DFT results

| crystal | system | theory | remark | energy to move that O into the electrode [eV] |
|---|---|---|---|---|
| MFM capacitor at 0 V (ferroelectric: Pca21 HfO<sub>2</sub> (001), both electrodes: Co-terminated CoSi<sub>2</sub> (001)) | 8 cation planes thick, fluorite-type CoSi2 strained to fit the film, abrupt single-domain model, polarization counted from cubic fluorite, polarized from bottom to top, with one O moved from the film's outermost layer into the electrode at the bottom interface, one per 52 Å², neutral cell | r2SCAN+rVV10 | this method missed its lab check; the electrode is strained by up to 5.6% | 2.94 |
| shorted FeCAP made of (001)-oriented Pca21 HfO<sub>2</sub> and Pt(110) electrodes | 8 cation planes thick, fcc Pt strained to fit the film, abrupt single-domain model, polarization counted from cubic fluorite, polarized from bottom to top, with one O moved from the film's outermost layer into the electrode at the top interface, one per 79 Å², neutral cell | RPBE on r2SCAN+rVV10 geometries | the same calculation in r2SCAN+rVV10 missed its lab check; the electrode is strained by up to 6.2%; an electrode reconstructed; the defect may be spread over several sites | 3.72 |
| shorted MFM stack of RhAl(110)/o-ZrO<sub>2</sub>(001) (Pca21)/RhAl(110) | 8 cation planes thick, CsCl-type RhAl strained to fit the film, abrupt single-domain model, polarization counted from cubic fluorite, polarized from bottom to top, with one O moved from the film's outermost layer into the electrode at the bottom interface, one per 80 Å², neutral cell | r2SCAN+rVV10 | this method missed its lab check; the moved atom left the layer that it was put in | 1.39 |
| a shorted capacitor of polar (Pca21) HfO2 (001) between W(110) electrodes | 8 cation planes thick, bcc W strained to fit the film, abrupt single-domain model, polarization counted from cubic fluorite, polarized from bottom to top, with one O moved from the film's outermost layer into the electrode at the top interface, one per 79 Å², neutral cell | RPBE on r2SCAN+rVV10 geometries | the same calculation in r2SCAN+rVV10 missed its lab check | 3.48 |